With r²SCAN+U, we obtain for ZnV4(PO4)6 (space group P-1) a modulus of rigidity (G) of 62 GPa and a Young's modulus of elasticity of 157 GPa.